surface step CCHCHCHCCHCH₂CO* + O* → CCHCHCHCCCH₂CO* + OH* on the (211) face of rhodium
functional: harmonic transition-state theory on rev-vdW-DF2
remark: this method missed its lab check on barriers
log10 of the forward rate coefficient in s⁻¹ per surface site at 200 °C, for unit coverages of the reactants: -1.3
log10 of the forward rate coefficient in s⁻¹ per surface site at 300 °C, for unit coverages of the reactants: 1.4
log10 of the forward rate coefficient in s⁻¹ per surface site at 400 °C, for unit coverages of the reactants: 3.3
log10(k_rev/s⁻¹) at 300 °C, per site at unit coverages: -1.1

the reaction Al(CH3)2I* → Al(CH3)I* + CH3* on Mo(111)
functional: harmonic transition-state theory on optB88-vdW//rev-vdW-DF2
remark: the same calculation in rev-vdW-DF2 missed its lab check on barriers
log10(kf/s⁻¹) at 200 °C: 7.2
log10(kf/s⁻¹) at 300 °C: 8.1
log10(kf/s⁻¹) at 400 °C: 8.8
log10(k_rev/s⁻¹) at 300 °C, per site at unit coverages: 8.4
log10 γ at 300 °C, γ = reaction probability per gas-surface collision: 0.0